According to PBE, Ti₅SnC₆ (C2/m, monoclinic) has an electronic density of states near the Fermi level (within about 0.4 eV) of 0.214 states/eV per atom.